When CoNiSi2 (space group Pmn21) (+2% biaxial strain in the (001) plane) is calculated with PBEsol, the mean density of states in a window of roughly ±0.2 eV centred on EF is 0.335 states/eV per atom, the ΔE vs. the undeformed cell is 9.262 meV atom⁻¹ and the average in-plane stress (tensile positive) is 6.349 GPa. When MgVPCl (space group P4/mmm) (biaxial ε∥ = -2.25%, (001) plane) is calculated with SevenNet-l3i5 (machine-learned potential) (remark: doubtful: it relaxed to a cell whose proportions differ from the given one's by over 8%), the ΔE vs. the undeformed cell is 7.051 meV atom⁻¹ and the average in-plane stress (tensile positive) is -2.635 GPa. When LaCuOSe (space group P4/nmm) (ε_biax = +3% in the (001) plane, all other strains zero) is calculated with PBEsol (remark: without LO-TO splitting), the highest Γ-point phonon frequency is 408 1/cm. When Sb3Se2 (space group P-421m) is calculated with AM05, the mean density of states in a window of roughly ±0.2 eV centred on EF is 0.365 states/eV per atom. We ran PBEsol on ordered YIn0.5Ga0.5O3 (space group P-6m2) (biaxial ε∥ = +1%, (0001) plane) and found that its lattice constant a is 3.626 Å, its lattice parameter c is 11.67 Å, its D_calc is 5.727 g cm⁻³, its average nearest-neighbour interatomic distance is 2.062 Å, its min. Y–1NN distance is 2.284 Å and its longest center-to-vertex distance in the Y coordination polyhedron is 2.304 Å. When Li2NbAsO6 (space group R3) is calculated with PBE (remark: doubtful), the electron effective mass is 1.02 m0. When CsTlBr2 (space group P-3m1) is calculated with SCAN, the hole effective mass (harmonic mean over directions) is 1.566 m0. We ran HSE06 on TiCu3O4 (space group P2/m) (1.5 GPa) and found that its net magnetic moment μ is 0.12 μ_B/atom.